HZO [Pc], N–Y defect pair (N_O–Y_Hf), polar orthorhombic phase, Hf and Zr in alternate (001) planes, charge 0, at a 3-fold site of O, C1 symmetry
functional: HSE06 at r²SCAN's lattice
bond length r(N–O) in the defect centre: 1.497 Å

cubic yttrium oxide [Ia-3], Ge–N defect pair (Ge_Y–N_O), charge +3, C1 symmetry
functional: HSE06 at r²SCAN's lattice
bond length r(N–O) in the defect centre: 1.347 Å

α-alumina [R-3c], N–vacancy defect pair (N_O–Va_Al), charge -1, C1 symmetry
functional: DFT (r2SCAN)
bond length r(N–O) in the defect centre: 1.444 Å
total spin moment m_spin: 1 μB

zircon (ZrSiO4), Al–N defect pair (Al_Si–N_O), charge +3, C1 symmetry
functional: PBEsol at r²SCAN's lattice
bond length r(N–O) in the defect centre: 1.171 Å

hafnium oxide [Pca21], N–Ta defect pair (N_O–Ta_Hf), charge +2, at a 3-fold site of O, C1 symmetry
functional: PBEsol at r²SCAN's lattice
bond length r(N–O) in the defect centre: 1.523 Å